{"compound": "Ca2HgSb", "space_group": "Fm-3m", "system": "+1% biaxial strain in the (111) plane", "method": "PBEsol", "lattice constant a [Å]": 7.585, "density [g/cm³]": 6.128, "mean distance to the nearest neighbour [Å]": 3.244, "shortest distance from Ca to its first shell of neighbours [Å]": 3.243, "longest distance from Ca to its first shell of neighbours [Å]": 3.298, "strain normal to the (111) plane [%]": -0.754}
{"compound": "TaGe", "space_group": "P6₃/mmc, hexagonal", "method": "optB88-vdW", "volume [Å³/atom]": 22}
{"compound": "Pt₃HfSSe₇", "space_group": "Pm, monoclinic", "method": "r2SCAN+D3(BJ)-ATM", "remark": "doubtful: it relaxed to a cell whose proportions differ from the given one's by over 8%", "volume [Å³/atom]": 23}
{"compound": "RuSrBaO₄", "space_group": "I4mm, tetragonal", "system": "(001) biaxial strain, ε = -4.5%", "method": "SevenNet-0 (machine-learned potential)", "energy relative to the unstrained cell [meV/atom]": 33.85, "mean in-plane stress, positive in tension [GPa]": -9.434}
{"compound": "PtCu3", "space_group": "Pmmm", "method": "LDA", "volume [Å³/atom]": 12}
{"compound": "AlGaIn₂Se₆", "space_group": "R3, rhombohedral", "method": "PBE", "density [g/cm³]": 5.495, "mean distance to the nearest neighbour [Å]": 2.620, "lattice constant a [Å]": 6.784, "lattice constant c [Å]": 18.20}
{"compound": "rock-salt InN", "space_group": "Fm-3m", "system": "+1.5% biaxial strain in the (001) plane, other dimensions held", "method": "PBE", "energy relative to the unstrained cell [meV/atom]": 5.930, "mean in-plane stress, positive in tension [GPa]": 4.892}
{"compound": "Sn₃S₄Se₂", "space_group": "C2/m, monoclinic", "system": "ordering with C2/m symmetry, 39% of pairs unlike", "method": "PBE+D3(BJ)", "formation energy [eV/atom]": -0.5}
{"compound": "Mo2S3Te", "system": "sheet, -3% biaxial strain in its plane", "method": "r2SCAN", "mean distance to the nearest neighbour [Å]": 2.433, "height between the outermost atoms [Å]": 4.082, "shortest distance from Mo to its first shell of neighbours [Å]": 2.373, "longest distance from Mo to its first shell of neighbours [Å]": 2.705}
{"compound": "Ge₃Si", "space_group": "R3m, rhombohedral", "system": "(0001) biaxial strain, ε = -0.75%", "method": "PBEsol", "energy relative to the unstrained cell [meV/atom]": 1.547, "mean in-plane stress, positive in tension [GPa]": -1.402}
{"compound": "hexagonal NiMg₂", "system": "(112̄0) biaxial strain, ε = +1.2%", "method": "PBE", "density of states within about 0.4 eV of the Fermi level [states/eV per atom]": 0.525, "energy relative to the unstrained cell [meV/atom]": 1.937, "mean in-plane stress, positive in tension [GPa]": 1.504}
{"compound": "NiNd₆Ge₂S₁₄", "space_group": "P3, trigonal", "method": "PBE", "lattice constant a [Å]": 10.17, "lattice constant c [Å]": 5.806}